DFT results

When AgBr6InSn2 (R3, rhombohedral) is calculated with r²SCAN+rVV10 shifted to the HSE06 gap, the refractive index at long wavelengths is 2.34, the electronic permittivity is 5.48, the refractive index at 589 nm is 2.58, the birefringence at long wavelengths is 0.030, the birefringence at 589 nm is 0.061 and the onset of direct absorption at 1 per μm is 2.52 eV.
We ran r²SCAN+U+rVV10 on Co2PuI8 (P-1) and found that its nearest neighbours (Co–I) is 2.52 Å and its nearest neighbours (Pu–I) is 3.02 Å.
We ran DFT-r2SCAN on Al2MgY4Zn (R-3m, rhombohedral) and found that its states at the Fermi level is 0.57 per eV per atom.
We ran DFT-HSE06 on Ca2GaIrO6 (C2/m, monoclinic) and found that its sizes of the largest moments within atomic spheres (Ir) is 0.88 μB and its sizes of the largest moments within atomic spheres (O) is 0.15 μB.
We ran r²SCAN+U on Na3NpBr6 (P21/c) and found that its formation energy is -1.8 eV per atom.
When ThPtAs (P3m1) is calculated with DFT-r2SCAN, the states at the Fermi level is 0.61 per eV per atom.
We ran r²SCAN+rVV10 on recoil-free γ-ray resonance absorption by antimony-121 in BiLaSb2 (P4/mmm, tetragonal) and found that its isomer shift against InSb (Sb) is -2.05 mm/s, its quadrupole coupling (Sb) is -15.69 mm/s, its field gradient Vzz (Sb) is 35.8 ×10²¹ V/m² and its field gradient's asymmetry (Sb) is 0.23.
We ran DFT-r2SCAN on MgAu2(SO4)4 (Fdd2) and found that its electron density of states mass is 17 m_e, its effective density of conduction states at 300 K is 1.8e+21 per cm³, its distance to the next conduction band is 0.00 eV, its hole mass is 12 m_e, its hole density of states mass is 7.8 m_e and its effective density of valence states at 300 K is 5.5e+20 per cm³.
We ran DFT-r2SCAN on NiRh2Se4 (C2/m, monoclinic) and found that its unscreened plasma energy of free electrons is 1.30 eV, its least unscreened plasma energy over polarisations is 1.16 eV, its lowest plasmon is 21.40 eV, its sunlight absorbed by an opaque piece is 48 %, its daylight through a 10 nm film is 25 % and its width of hyperbolic range is 0.00 eV.
When Ca2NiSi2 (C2/m, monoclinic) is calculated with DFT-r2SCAN (remark: metallic, and in good metals electrons carry most of the heat), the bulk over shear modulus is 2.36, the longitudinal sound speed is 5.44 km/s, the transverse sound speed is 2.83 km/s, the mean sound speed is 3.17 km/s, the Debye temperature is 347 K and the minimum lattice thermal conductivity is 0.84 W/(m K).
We ran r²SCAN+U+rVV10 on RbTlNiCl6 (P312) and found that its magnetisation is 0.089 T.
When C14H12ClCuN2O4 (C2/c, monoclinic) is calculated with r²SCAN+rVV10, the quadrupole coupling size (Cu) is 93.7 MHz, the highest NQR line (Cu) is 47.0 MHz, the field gradient Vzz (Cl) is 6.40 ×10²¹ V/m², the field gradient's asymmetry (Cl) is 0.17, the quadrupole coupling size (Cl) is 12.6 MHz and the highest NQR line (Cl) is 6.35 MHz.
We ran DFT-r2SCAN on BaCuSn2 (Cmcm, orthorhombic) and found that its wavelength (dip in reflectance) is 440 nm and its reflectance (dip in reflectance) is 43 %.
When chalcopyrite BeSiAs2 (I-42d) is calculated with DFT-r2SCAN, the mean Bader charge (Be) is 1.57 e, the mean Bader charge (Si) is 1.34 e and the mean Bader charge (As) is -1.45 e.
When AgBaSe3Te (P21/m, monoclinic) is calculated with r²SCAN+rVV10, the electrons per atom (filled shells, Te 5p) is 3.5, the electrons per atom (filled shells, Se 4p) is 4.8 and the band centre from the Fermi level (filled shells, Se 4p) is -2.78 eV.
When Cl8Pu2Sn (C2/m, monoclinic) is calculated with r²SCAN+rVV10, the net magnetic moment is 0.0 μB per atom.
When AlInS4Sr (Cmcm, orthorhombic) is calculated with r²SCAN+rVV10, the quadrupole coupling size (In) is 138 MHz, the highest NQR line (In) is 22.1 MHz, the field gradient Vzz (Al) is 0.80 ×10²¹ V/m², the field gradient's asymmetry (Al) is 0.28, the quadrupole coupling size (Al) is 2.83 MHz and the highest NQR line (Al) is 0.837 MHz.
When Au4LaY5 (P4/mmm, tetragonal) is calculated with DFT-r2SCAN (remark: metallic, and in good metals electrons carry most of the heat), the bulk over shear modulus is 2.10, the longitudinal sound speed is 3.40 km/s, the transverse sound speed is 1.83 km/s, the mean sound speed is 2.05 km/s, the Debye temperature is 207 K and the minimum lattice thermal conductivity is 0.45 W/(m K).
We ran DFT-r2SCAN on Zr2RhZn (P4/mmm) and found that its resistivity times mean free path along worst axis is 12.4 ×10⁻¹⁶ Ω m².
When AlTiZn (Imma, orthorhombic) is calculated with DFT-r2SCAN, the resistivity times mean free path along worst axis is 24.6 ×10⁻¹⁶ Ω m².
When MoO6Sr2Ta (I4/m, tetragonal) is calculated with r²SCAN+U shifted to the HSE06 gap, the theoretical onset above band gap is 0.92 eV, the onset of direct absorption at 10 per μm is 3.04 eV, the direct absorption at 589 nm is 0.00 per μm and the efficiency of an ideal solar cell 0.5 μm thick by direct absorption is 4.0 %.
We ran r²SCAN shifted to the HSE06 gap on F6IrRu (P312, trigonal) and found that its refractive index at 589 nm (across c) is 2.22 and its refractive index at 589 nm (along c) is 2.32.
We ran DFT-r2SCAN on Hf2Nb2Zn (I4/mmm) and found that its resistivity times mean free path along worst axis is 21.0 ×10⁻¹⁶ Ω m².
We ran r²SCAN+rVV10 on C14H12ClCoN11 (P21, monoclinic) and found that its field gradient Vzz (Co) is -12.9 ×10²¹ V/m², its field gradient's asymmetry (Co) is 0.76, its quadrupole coupling size (Co) is 131 MHz, its highest NQR line (Co) is 26.5 MHz, its field gradient Vzz (Cl) is -3.94 ×10²¹ V/m² and its field gradient's asymmetry (Cl) is 0.63.